Simulation summary

HISS gives a (010) slab of ZrTi$_5$C$_6$ (zirconium titanium carbide) in C2/m (9.3 Å thin film) a density of electronic states g(E) within roughly 0.2 eV on either side of the Fermi level of 0.181 states/eV per atom.
PBEsol+D3(BJ) gives a (101) slab of Ga-Sn-Bi compound Ga$_2$Sn$_2$Bi in I4/mmm (11.2 Å thin film) a density of electronic states g(E) within roughly 0.2 eV on either side of the Fermi level of 0.457 states/eV per atom.
PBEsol predicts that a (010) slab of Y-Ni-Al compound YNiAl$_3$ in Pnma (8.0 Å thin film) has a density of electronic states g(E) within roughly 0.2 eV on either side of the Fermi level of 0.587 states/eV per atom.
PBEsol gives a (10$\bar{1}$0) slab of ZrPtSi (zirconium platinum silicide) in P6$_3$mc (3.6 Å thin film) a density of electronic states g(E) within roughly 0.2 eV on either side of the Fermi level of 1.177 states/eV per atom.
HSE06 gives a (010) slab of Au-Ag-Al compound AuAg$_4$Al in Cmmm (6.3 Å thin film) (remark: doubtful: the k-mesh, or the interpolation on it, may be too coarse) a density of electronic states g(E) within roughly 0.2 eV on either side of the Fermi level of 0.334 states/eV per atom.
LDA gives a (001) slab of Ca$_4$Sn$_2$N (calcium tin nitride) in I4$_1$/amd (21.5 Å thin film) a density of electronic states g(E) within roughly 0.2 eV on either side of the Fermi level of 0.557 states/eV per atom.
r²SCAN+SOC gives the (110) surface of IrPdCuGa in F-43m (6.3 Å film) a density of electronic states g(E) within roughly 0.2 eV on either side of the Fermi level of 0.673 states/eV per atom.
PBEsol predicts that a (10$\bar{1}$1) slab of hexagonal ditantalum nitride in P$\bar{3}$1m (13.4 Å thin film) has a density of electronic states g(E) within roughly 0.2 eV on either side of the Fermi level of 0.536 states/eV per atom.
LDA predicts that a two-dimensional structure of PtTa$_2$S$_2$Se$_4$ in C2/m (2-layer) has a density of electronic states g(E) within roughly 0.2 eV on either side of the Fermi level of 0.166 states/eV per atom.
mBEEF gives a (110) slab of Y-Cu-Ga compound Y$_2$CuGa in P4/mmm (7.3 Å thin film) a density of electronic states g(E) within roughly 0.2 eV on either side of the Fermi level of 0.730 states/eV per atom.
HSE06 gives a (110) slab of Pd-Au-In compound Pd$_8$AuIn$_2$ in C2/m (7.7 Å thin film) a density of electronic states g(E) within roughly 0.2 eV on either side of the Fermi level of 0.298 states/eV per atom.
optPBE-vdW gives a (100) slab of Fe-Zn compound Fe$_8$Zn in I4/mmm (8.4 Å thin film) a density of electronic states g(E) within roughly 0.2 eV on either side of the Fermi level of 1.110 states/eV per atom, a spin polarisation of the electronic states near the Fermi level of -43.81 % and a largest local spin magnetic moment μ$_{spin}$ of 2.867 μB.
PBEsol gives Ta3Au in P4/mmm a density of electronic states g(E) within roughly 0.2 eV on either side of the Fermi level of 0.903 states/eV per atom and an average band velocity magnitude at E$_F$ of 3.684 10⁵ m/s.
PBEsol predicts that a (100) slab of Mg$_2$Ir$_2$Si (magnesium iridium silicide) in P4/mbm (6.1 Å thin film) has a density of electronic states g(E) within roughly 0.2 eV on either side of the Fermi level of 0.574 states/eV per atom.
r2SCAN predicts that In$_2$PSb in P2$_1$/m has a density of electronic states g(E) within roughly 0.2 eV on either side of the Fermi level of 0.372 states/eV per atom.
PBEsol predicts that a (101)-oriented slab of Cu-In-Sn compound CuInSn (~11 Å thick ({111} of the parent cubic lattice), outermost In replaced by Bi) (remark: doubtful) has a density of electronic states g(E) within roughly 0.2 eV on either side of the Fermi level of 0.446 states/eV per atom.